According to SCAN, a 2D sheet of TlI (both in-plane lattice constants changed by +1.5%) has a CBM depth below vacuum of 2.50 eV.

According to vdW-DF2, Ni3Co3FeMn (space group P-4m2) has a magnetization M of 1.61 μB/atom.